DFT results

Q: What does r2SCAN give for the (10-10) surface plane of trigonal LiYbCu₂P₂ in P-3m1 (terminated by a half-occupied layer of LiYb, with CuP beneath)?
A: The work function φ is 2.77 eV.

Q: What does r2SCAN give for the (110) surface plane of cubic FeRh₂S₄ in Fd-3m (S-terminated, with Rh beneath)?
A: The work function φ is 5.45 eV.